DFT results

Task: estimate the PBEsol result for orthorhombic PbZn3SeTe3 (Amm2, orthorhombic).
Answer: heat of formation -0.27 eV/atom

Task: estimate the MACE-MPA-0 (machine-learned potential) result for HfZr3O8 (P1).
Answer: heat of formation -3.56 eV/atom

Task: estimate the PBEsol result for CaVNO2 (I4/mcm).
Answer: heat of formation -2.15 eV/atom

Q: What does HSE06 give for orthorhombic TaW7 (Cmmm, orthorhombic)?
A: The heat of formation is -0.06 eV/atom.

Q: What does PBEsol give for FePd2Co2Pt4 (Cm)?
A: The heat of formation is -0.08 eV/atom.

Task: estimate the WC result for Au2CuSn (Fm-3m).
Answer: heat of formation 0.00 eV/atom

Task: estimate the r2SCAN result for rhombohedral Sc2InGaO6 (R-3, rhombohedral) (R-3-type order, 33% pairs of dissimilar atoms).
Answer: heat of formation -2.83 eV/atom

Task: estimate the vdW-DF3-opt2 result for rhombohedral SnSi8C (R3m, rhombohedral).
Answer: heat of formation 0.28 eV/atom

Task: estimate the r2SCAN result for orthorhombic Ba2HgP2 (Cmc21, orthorhombic).
Answer: heat of formation -0.99 eV/atom

Task: estimate the r2SCAN result for orthorhombic Zr2ScCo3 (Immm, orthorhombic).
Answer: heat of formation -0.20 eV/atom

Q: What does SCAN+rVV10 give for Ni8Cd (I4/mmm) (remark: doubtful: it includes the strain energy of another functional's geometry)?
A: The heat of formation is 0.10 eV/atom.

Task: estimate the PET-OMat-S (machine-learned potential) result for Al2STe2 (Imm2).
Answer: heat of formation -0.63 eV/atom

Task: estimate the AM05 result for monoclinic InAlPSb (P21/m, monoclinic) (remark: doubtful: it includes the strain energy of another functional's geometry).
Answer: heat of formation -0.09 eV/atom

Task: estimate the r2SCAN result for orthorhombic Ag2POF5 (Imm2, orthorhombic).
Answer: heat of formation -1.92 eV/atom

Q: What does r2SCAN give for monoclinic Hf2MoSi2 (C2/m, monoclinic) (remark: doubtful: it includes the strain energy of another functional's geometry)?
A: The heat of formation is -0.66 eV/atom.

Task: estimate the r2SCAN result for orthorhombic MgLaZn2In (F222, orthorhombic) (F222 ordered phase) (remark: doubtful: it includes the strain energy of another functional's geometry).
Answer: heat of formation -0.42 eV/atom